DFT results

formula & space group & case & theory & remark & result \\
\hline
garnet-type Na3Sc2V3O12 & - & - & DFT (r2SCAN) & - & enthalpy of formation -2.9 eV per atom \\
CuZn2GaS4 & P222_1 & (2 0 1)-oriented surface & DFT (r2SCAN) & may be polar & surface formation energy 0.7 J m⁻² \\
Zr2Co2SnTe & R3m & - & Boltzmann equation in r²SCAN+rVV10 & - & coherence fraction κ_C/(κ_P + κ_C) at 300 K from r2SCAN BTE calculations 1.03 %; κ_L,max/κ_L,min at 300 K (r2SCAN, BTE) 1.05; κ_lat along the lowest-conductivity axis (T = 300 K, BTE, r²SCAN) 16.53 W/m-K; r2SCAN BTE mode-averaged phonon linewidth normalized by frequency at 300 K 0.49 %; average κ_lat (r2SCAN+vdW, 300 K) 16.8 W/m-K \\
Li2CdGeS4 & I-42m & - & DFT (r2SCAN) & - & bulk elastic modulus 45 GPa \\
ZrRhSn & F-43m & - & phonons alone in r²SCAN, at 300 K & - & electron λ_mfp (300 K, r2SCAN) 1.2 nm \\
La5Ni4C4 & I-4m2 & - & DFT (r2SCAN) & - & atomic volume 20 A^3/atom \\
Sc3Ti4Ge2N10 & P-3m1 & - & DFT (r2SCAN) & - & magnetic moment 0.0 μB per atom \\
AgCuVO4 & Pnma & - & r²SCAN+U & - & enthalpy of formation -1.5 eV per atom \\
Li4(O2)F2 & P6_3/mmc & - & BSE on r²SCAN & - & O K-edge XLD 17.08 Mb; BSE depth of the lowest-energy O K-edge XAS peak below the CBM 7.0 eV \\
Sc2SiSe & Cmcm & - & r²SCAN, for the best-conducting or the mean polarisation & above a zero of ε1 at 1.69 eV that is too damped to count & energy of the first plasmon for the polarisation of highest conductivity or averaged over polarisations 17.71 eV \\
Ba4Al8O15 & P6_322 & - & DFT (r2SCAN) & - & atomic volume 15 A^3/atom \\
(S12)(CO2) & R-3m & - & HSE06+D3 & - & enthalpy of formation -0.2 eV per atom \\